Calculated properties

## Im-3m Mo(110) on P4/nmm LaOCl(001)
r²SCAN+rVV10 results
shortest distance across: 2.52 Å
interface dipole: 0.798 eV

## FeCo(110) (Pm3̄m)/KH(110) (Fm3̄m)
r²SCAN+rVV10 results
shortest distance across: 1.71 Å
interface dipole: 4.66 eV

## TbZn(100) (Pm3̄m)/AlN(101̄0) (P6₃mc), fit 2
r²SCAN+rVV10 results
shortest distance across: 2.54 Å
interface dipole: -0.218 eV

## BeS(110) (F4̄3m)/ZnAl₂S₄(100) (Fd3̄m), fit 3
r²SCAN+rVV10 results
shortest distance across: 2.06 Å

## TiSi₂(111) (Fddd)/CaSnO₃(001) (Pnma)
r²SCAN+rVV10 results
shortest distance across: 1.63 Å
interface dipole: 0.603 eV

## TiAl₃(112) (I4/mmm)/HfO₂(101̄) (P2₁/c)
r²SCAN+rVV10 results
shortest distance across: 1.88 Å
interface dipole: 0.737 eV

## FeCo(110) (Pm3̄m)/SrF₂(110) (Fm3̄m)
r²SCAN+rVV10 results
shortest distance across: 2.30 Å
interface dipole: 2.80 eV

## I41/amd TiO2(112) on Cmc21 Bi2SiO5(100)
r²SCAN+rVV10 results
shortest distance across: 2.02 Å
interface dipole: 0.548 eV

## Ti₂AlN(101̄0) (P6₃/mmc)/GaSb(110) (F4̄3m)
r²SCAN+rVV10 results
shortest distance across: 2.54 Å
interface dipole: -0.399 eV

## LuPd(100) (Pm3̄m)/LiTaO₃(112̄0) (R3c)
r²SCAN+rVV10 results
shortest distance across: 2.12 Å
interface dipole: 0.0306 eV

## TaC(100) (Fm3̄m)/AuSn(101̄1) (P6₃/mmc)
r²SCAN+rVV10 results
shortest distance across: 2.17 Å

## Cd(0001) (P6₃/mmc)/AlN(101̄0) (P6₃mc)
r²SCAN+rVV10 results
shortest distance across: 2.28 Å
interface dipole: -0.00799 eV

## Pt(111) (Fm3̄m)/BN(0001) (P6₃/mmc)
r²SCAN+rVV10 results
shortest distance across: 3.18 Å
interface dipole: 0.973 eV

## Nb₂AlC(0001) (P6₃/mmc)/ScF₃(110) (Pm3̄m)
r²SCAN+rVV10 results
shortest distance across: 2.05 Å
interface dipole: -1.58 eV

## P63/mmc TaS2(0001) on Fm-3m K2Te(111)
r²SCAN+rVV10 results
shortest distance across: 3.23 Å
interface dipole: 2.51 eV

## I4/mmm In(001) on Pm-3m BaZrO3(100)
r²SCAN+rVV10 results
shortest distance across: 2.29 Å
interface dipole: 2.82 eV